DFT results

[r2SCAN+rVV10] α-cristobalite SiO2(101) with 4.9 single silanols per nm², Ir atom (in C8H12Ir; bonded to 4 C, and to 2 O of the surface) of the adsorbed product of the step O-H* + Ir(EtCp)(cod) → O-Ir(cod)* + EtCpH (cod = 1,5-cyclooctadiene), coverage 0.61 per nm² (remark: the product may have lower forms): Ir-C bond length (min) = 2.06 angstrom, longest Ir–C bond length = 2.10 angstrom, closest Ir–O contact distance to the surface = 2.06 angstrom, distance from Ir to the farthest surface O atom bonded to it = 2.24 angstrom, perpendicular height above the outermost heavy atom of the adsorbate-free substrate = 1.1 angstrom